Calculated properties

* SiCl3 adsorbed on Si-terminated NiSi2(111) precovered with 7.8 O per nm², 1.15 nm² cell: rev-vdW-DF2 (remark: the surface itself rearranges; the layer rearranges into a lower form than its reference; the layer has a lower arrangement that the search missed; the search may have missed a lower arrangement of the layer; may include a further rebuilding of the surface) smallest bond length between Si of the adsorbate and Ni of the surface 2.33 Å, nearest-neighbor distance from adsorbate Si to surface Si 2.88 Å, longest Cl-Si bond length in the adsorbate 2.09 Å
* SiHCl2 adsorbed on Ni/Si-terminated NiSi(111) precovered with 6.9 Cl per nm², 1.16 nm² cell: rev-vdW-DF2 smallest bond length between Si of the adsorbate and Ni of the surface 2.22 Å, nearest-neighbor distance from adsorbate Si to surface Si 2.58 Å, smallest bond length between H of the adsorbate and Si of the surface 1.70 Å, intra-adsorbate Cl–Si bond length 2.06 Å, intra-adsorbate Si–H bond length 1.68 Å